Calculated properties

Task: estimate the B2GP-PLYP-D3(BJ)//ωB97X-D3(BJ) result for gaseous BCl2(NEt2) (name: dichloro(diethylamino)borane) (remark: not checked against measurements; the ion is at best metastable).
Answer: E(neutral) − E(anion) at the anion's equilibrium geometry 0.57 eV